Computed values

With r²SCAN ΔSCF on HSE06 geometries, we obtain for an O atom (bonded to 2 Si at 1.65 to 1.66 Å with an angle of 138°; 2.3 Å from the defect's centre; 0.1 Å into the Si from the Si/SiO2 interface at the channel's upper face) at a Si dangling bond (backed by two Si and one O) with added Cl (charge 0; 0.2 Å into the Si from the Si/SiO2 interface at the channel's upper face) in a stack of HfO2/SiO2 gate stack on Si(001) (remark: atoms' shifts narrowly missed their lab check; one small model of the interface; includes this model's interface dipole) an O 1s XPS peak shift on the binding-energy scale, measured from the mean position inside the defect-free amorphous SiO2 covering the top of the channel of -0.82 eV.
Calculations on the Zr–O complex (Zr(Hf)–O(i)) in baddeleyite-type HfO2 (charge +2, atom: O with 2 O at 1.47 to 1.50 Å and 2 Hf at 2.27 to 2.61 Å, part of the defect) with PBEsol ΔSCF on r²SCAN geometries (remark: such values missed their lab check; less sure, as charge may have moved towards the hole) yield an O 1s binding energy minus its site-averaged value in the defect-free lattice of 5.18 eV.